First-principles data

Within rev-vdW-DF2, the band of the O-H stretch of weakly hydrogen-bonded OH bonded to Si (the 3rd highest in wavenumber of 3 such; one mode per cell) at the reacting site after the step Hf-O-H* + TiCl4 → Hf-O-TiCl3* + HCl (earlier: HfCl4 binds at O-H and loses Cl as HCl, then H2O replaces the grafted group's Cl with OH, releasing HCl (three times)) on Q³ α-cristobalite SiO2(101) surface (4.9 SiOH nm⁻²) (1.6 nm² cell) (remark: not checked against measurements; the product may have lower forms) is found to have an absolute IR intensity A per cell (E-field perpendicular to the surface) of 210 km/mol.